First-principles data

| Formula | Symmetry | System | Theory | Remark | Change in relaxed work of separation per Ag atom (bulk-to-surface segregation energy, negative if embrittling) [eV] | Relaxed (W$_{sep}$ − W$_{sep}$,pure)/W$_{sep}$,pure [%] |
|---|---|---|---|---|---|---|
| Rh | Fm-3m | cleavage through a sheet of Ag on Rh sites in the (111) plane, 4.0 Ag per nm² or 1 per 4 primitive cells of the plane, neutral cell, cut between atomic planes 2.19 Å apart | RPBE on rescaled r2SCAN geometries | the same calculation in r2SCAN missed its lab check; may be of another magnetic state | -1.01 | -17.2 |